We ran HISS on H interstitial near the interface of coherent Si$_{0.5}$Ge$_{0.5}$ on Si(001) (4.1 Å into the Si from interface 1, bonded to 2 Si at charge +1, bonded to 1 Si at charge -1) (remark: one site in one model; shallow levels aren't counted) and found that its q(E$_F$ = E$_{VBM}$), Si$_{0.5}$Ge$_{0.5}$ is 1 e and its q(E$_F$ = E$_{CBM}$), Si$_{0.5}$Ge$_{0.5}$ is -1 e.